| Crystal | Space group | Method | Formation energy [eV per atom] |
|---|---|---|---|
| orthorhombic Li2CrF4 | Immm | r2SCAN+U | -2.94 |